Calculated properties

At the r²SCAN+rVV10 level, an undercoordinated As atom with a dangling bond and back bonds to two Ga and one In near the interface between Al$_{2}$O$_{3}$ and (110) In$_{0.5}$Ga$_{0.5}$As (1.0 Å into the In0.5Ga0.5As from interface 1, the upper (110) face of In0.5Ga0.5As against Al2O3, total charge 0, reaction: As• + NH3 → As-NH2 + H) (remark: one path at one site in one model; the released atom ends up bonded, not free; an end point may not be fully relaxed; more than one step, with one saddle converged; not checked against measurements) shows a transition-state energy, E$_{TS}$, with the bare neutral dangling bond and NH$_{3}$ in the gas phase as the energy zero of 1.63 eV. At the HSE06 hybrid DFT level, a Ge-centred dangling bond with Si₂Ge back-bonds near the SiO$_{2}$/Si$_{0.75}$Ge$_{0.25}$(001) interface with Si$_{0.75}$Ge$_{0.25}$ at its own relaxed lattice constant (0.9 Å into the Si0.75Ge0.25 from interface 1, total charge 0, reaction: Ge• + NH3 → Ge-NH2 + H) (remark: one path at one site in one model; the bonds that change differ from those named; the released atom ends up bonded, not free; not checked against measurements) shows a transition-state energy, E$_{TS}$, with the bare neutral dangling bond and NH$_{3}$ in the gas phase as the energy zero of 1.28 eV and an E$_{FS}$ − E(DB⁰) − E(NH$_{3}$, gas) of 1.23 eV. At the r2SCAN meta-GGA level, a Ga dangling bond back-bonded to three N atoms near the HfO$_{2}$/GaN(0001) interface (0.7 Å into the GaN from interface 1, the Ga face, (0001), of GaN against HfO2, total charge 0, reaction: Ga• + NH3 → Ga-NH2 + H) (remark: one path at one site in one model; the released atom ends up bonded, not free; not checked against measurements) shows a transition-state energy, E$_{TS}$, with the bare neutral dangling bond and NH$_{3}$ in the gas phase as the energy zero of 1.10 eV.